{"compound": "Ca2ZrSnN4", "space_group": "P2/m", "system": "at 4 GPa", "method": "PBEsol", "remark": "doubtful", "static dielectric constant": 54.3}
{"compound": "rhombohedral AlF3", "experiment": "static permittivity = 6", "method": "PBEsol", "static dielectric constant": 4.8}
{"compound": "MgSiO3 post-perovskite", "space_group": "Cmcm", "system": "+1% axial strain in the [010] direction", "experiment": "unstrained MgSiO3 (phase not stated): static permittivity = 6 (ceramic, at 1 MHz)", "method": "r2SCAN", "static dielectric constant": 14.5}
{"compound": "Ca2BaSeO6", "space_group": "R-3", "system": "under biaxial strain of -1% in the (0001) plane", "method": "PBEsol", "static dielectric constant": 13.5}
{"compound": "MgBa2H6", "space_group": "P-3m1", "method": "PBEsol", "static dielectric constant": 13.9}
{"compound": "HfLu2MgO6", "space_group": "R-3", "method": "PBEsol", "static dielectric constant": 15.9}
{"compound": "MgCN2", "space_group": "I-42d", "method": "PBEsol", "static dielectric constant": 5.8}
{"compound": "CdZn3S2Se2", "space_group": "Cmm2", "method": "PBEsol", "remark": "doubtful", "static dielectric constant": 10.0}
{"compound": "BaZnO2", "space_group": "P3121", "system": "-3.6% uniaxial strain along [0001]", "method": "PBEsol", "static dielectric constant": 14.0}
{"compound": "cubic MgRbCl3", "system": "under biaxial strain of -0.5% in the (110) plane", "method": "r2SCAN", "static dielectric constant": 8.3}
{"compound": "SrBaNa2Sb2", "space_group": "P-4m2", "method": "r2SCAN", "static dielectric constant": 9.8}
{"compound": "BiLuLi2Te4", "space_group": "P2/m", "method": "PBEsol", "static dielectric constant": 37.3}